DFT results

Li3ScRh2O6 (C2/m, no. 12) by HSE06 → calculated E_g 3.4 eV
C24H34N4O6 (P-1) by r²SCAN+rVV10 shifted to the HSE06 gap → index of refraction at 55° to the a-axis for a wavelength of 589 nm 1.53, index of refraction at 41° to the a-axis for a wavelength of 589 nm 1.78, RI at 589 nm (vibration direction 35° from b) 1.89
Pu2O2S (P-3m1, no. 164) by r²SCAN → magnitude of m_s(Pu) with SOC 4.13 Bohr magnetons
C15H13Br2ClN2O3 (P-1, no. 2) by r²SCAN+rVV10 → electron effective mass at 19° from the c axis 1.3 mₑ, effective mass of electrons (20° from the normal to the a–c plane) 7.6 mₑ, effective electron mass at 7° to the a* axis 45 mₑ
Zr6GaSb2 (P-62m, no. 189) by r²SCAN → electronic density of states at the Fermi level N(E_F) 0.30 per eV per atom
TaV2Te6 (C2/m, no. 12) by r²SCAN+rVV10 → DOS(E_F) (with SOC) 0.23 per eV per atom
LaBiScO2 (Cmcm, no. 63) by r²SCAN → DOS(E_F) (with SOC) 0.14 per eV per atom
Sr2AlSnSe5 (Cmc21) by r²SCAN+rVV10 → Al–Se nearest-neighbor distance 2.34 Å, Sn–Se nearest-neighbor distance 2.66 Å, Sr–Se nearest-neighbor distance 3.10 Å
Ba2Pd2Sn (C2/c, no. 15) by r²SCAN → barium 5d density of states at the Fermi energy per eV per barium atom 0.59, palladium 4d density of states at the Fermi energy per eV per palladium atom 0.32, tin 5s density of states at the Fermi energy per eV per tin atom 0.048, tin 5p density of states at the Fermi energy per eV per tin atom 0.91
C14H18BrNO3S (P-1) by r²SCAN → r²SCAN energy gap without spin-orbit interaction 3.99 eV
LiInCl2 (Ima2, no. 46) by r²SCAN+rVV10 → splitting of the top two valence bands 1.05 eV
Mg7In4 (P-6m2, no. 187) by r²SCAN → number of 5s electrons per indium atom in filled states 1.6, occupied In 5s band center relative to the Fermi level -5.74 eV, number of 5p electrons per indium atom in filled states 3.4, occupied In 5p band center relative to the Fermi level -2.46 eV